With HSE06 hybrid DFT, we obtain for monoclinic Al$_4$NbTi$_3$ (C2, No. 5) (remark: doubtful: the average over energy may be far from the value at the Fermi level itself, and can even change the other way) a D(E) averaged from about 0.2 eV below to about 0.2 eV above E$_F$ of 0.527 states/eV per atom.
With SOGGA11-X, we obtain for rhombohedral Ba$_2$Br$_6$RbTl (R3, No. 146) a calculated band-gap energy of 6.62 eV.
With r2SCAN meta-GGA, we obtain for Nb2GaC MAX phase (P63/mmc) a room-temperature resistivity of 23.8 micro-ohm cm.
With DFT (PBEsol), we obtain for trigonal Al$_3$AuP$_4$ (P3m1, No. 156) an incompressibility of 89 GPa.